Calculated properties

| compound | space group | case | theory | electronic density of states near the Fermi level (within about 0.2 eV) [states/eV per atom] |
|---|---|---|---|---|
| Zr3CN2 | Immm | (010) surface, 4.6 Å film | PBE | 0.476 |
| L12 Pt3Pd | - | (1 1 1)-oriented surface, 9.1 Å thick film | PBE | 2.009 |
| NbC | - | (0001)-oriented slab, thickness ≈ 9 Å, Al substituted for the outermost Nb | WC | 0.272 |
| BiLiPd2 | P4/mmm | (1 1 0)-oriented surface, 9.7 Å thick film | PBEsol | 0.361 |
| Si2CGe | Pmn2_1 | - | optB88-vdW | 0.176 |
| HfMoCN | P3m1 | (11-20) surface, 4.5 Å film | PBEsol | 0.776 |
| PtNiCuAl3 | P4mm | (110) surface, 8.4 Å film | PBEsol | 0.343 |
| Al3Cu4AgPt2 | Cm | (0 1 0)-oriented surface, 8.4 Å thick film | r²SCAN | 0.366 |